{"formula": "Zr₅Al₃", "sg": "I4/mcm, #140", "case": "(321) surface plane", "xc": "r2SCAN", "surface energy [J/m2]": 1.83}
{"formula": "Ti₁₆F", "sg": "P-3m1, #164", "case": "spin-restricted", "xc": "r2SCAN", "calculated band gap [eV]": 0.00}
{"formula": "wurtz-stannite AgCd₂GaS₄", "case": "(110) surface plane", "xc": "r2SCAN+rVV10", "semilocal electron affinity [eV]": 4.39, "semilocal ionisation energy [eV]": 6.03}
{"formula": "CoNiGa2", "sg": "P4/mmm", "xc": "r2SCAN", "formation energy [eV/atom]": -0.28}